Formula  Space group  Case  Functional  Remark  Result
Si3N4  -  recoiling N atom, β-Si3N4 structure, off the threefold axes, bonded to 3 Si, 182-atom cell at 0 K, kicked about 3° off the line of one of its bonds, away from that neighbour, 54° from pointing at a bonded neighbour, 93° from the c axis, on a line that passes 0.2 Å from the N atom 4.2 Å ahead, one trajectory after a recoil of 20.6 eV  DFT-r2SCAN  not checked against measurements  stored energy E_stored of the displacement damage after structural relaxation 10.34 eV
SiGe  F-43m  recoiling Ge atom, bonded to 4 Si, 144-atom cell at 0 K, kicked along [1 0.08 0.09], 55° from pointing at a bonded neighbour, on a line that passes 1.4 Å from the Si atom 4.4 Å ahead, one trajectory after a recoil of 20.6 eV  HSE06 on r2SCAN geometries  not checked against measurements  stored energy E_stored of the displacement damage after structural relaxation 7.12 eV
AlN  P6₃mc  lattice Al atom given an initial recoil energy, wurtzite structure, bonded to 4 N, 192-atom cell at 0 K, kicked along [-0.7 1 -0.3 0.12], 50° from pointing at a bonded neighbour, on a line that passes 0.8 Å from the Al atom 3.0 Å ahead, one trajectory after a recoil of 39.1 eV  HSE06 on r2SCAN geometries  not checked against measurements  stored energy E_stored of the displacement damage after structural relaxation 11.55 eV
SiO2  -  recoiling Si atom, α-quartz structure, bonded to 4 O, 180-atom cell at 0 K, kicked along [-0.76 1 -0.24 0.7], 9° from pointing at a bonded neighbour, on a line that passes 0.2 Å from the O atom 1.6 Å ahead, one trajectory after a recoil of 29.7 eV  PBEsol on r2SCAN geometries  not checked against measurements  stored energy E_stored of the displacement damage after structural relaxation 8.46 eV
C  Fd3̄m  lattice C atom given an initial recoil energy, 4-fold coordinated by C, 184 atoms in the cell, 0 K, knock-on direction ≈3° from [110] and 37° from an outward bond vector, C atom 2.5 Å ahead and 0.1 Å off that line, one run with recoil energy 61.6 eV  PBEsol on r2SCAN geometries  not checked against measurements; run without spin, though a magnetic state lies lower  stored energy E_stored of the displacement damage after structural relaxation 24.40 eV
SiC  P63mc  recoiling C atom, 4H polytype, on one of the polytype's inequivalent sites, bonded to 4 Si, 192-atom cell at 0 K, kicked about 3° off [11-20], 36° from pointing at a bonded neighbour, on a line that passes 0.2 Å from the C atom 3.1 Å ahead  r2SCAN molecular dynamics  not checked against measurements  excess energy of the relaxed damaged cell over the undamaged cell following a recoil of 20.6 eV 10.43 eV
HfO₂  -  lattice O atom given an initial recoil energy, monoclinic baddeleyite structure, axes a < b < c, β = 99°, bonded to 3 Hf, 192-atom cell at 0 K, kicked along [0.79 -1 0.68], 33° from pointing at a bonded neighbour, on a line that passes 1.0 Å from the O atom 2.6 Å ahead, one trajectory after a recoil of 29.7 eV  HSE06 on r2SCAN geometries  not checked against measurements  stored energy E_stored of the displacement damage after structural relaxation 5.28 eV
Ge  Fd3̄m  lattice Ge atom given an initial recoil energy, PKA coordinated by 4 Ge, 144-atom supercell, 0 K, recoil direction [0.69 1 -0.38], 54° from the direction to a bonded neighbor, impact parameter 1.3 Å with the Ge atom 4.5 Å ahead  r2SCAN molecular dynamics  not checked against measurements  excess energy of the relaxed damaged cell over the undamaged cell following a recoil of 29.7 eV 6.25 eV
MgO  Fm3̄m  lattice O atom given an initial recoil energy, single 35.7 eV recoil along [-0.38 0.53 1] in a 184-atom cell at 0 K, 6-fold Mg coordination, launched 33° from the vector to a bonded neighbour, initial line of flight passing 1.1 Å from the Mg atom 1.8 Å ahead  PBEsol on r2SCAN geometries  not checked against measurements  stored energy E_stored of the displacement damage after structural relaxation 9.31 eV
GaAs  F-43m  recoiling As atom, bonded to 4 Ga, 144-atom cell at 0 K, kicked about 3° off [110], 33° from pointing at a bonded neighbour, on a line that passes 0.2 Å from the As atom 4.0 Å ahead, one trajectory after a recoil of 27.1 eV  HSE06 on r2SCAN geometries  not checked against measurements  stored energy E_stored of the displacement damage after structural relaxation 8.94 eV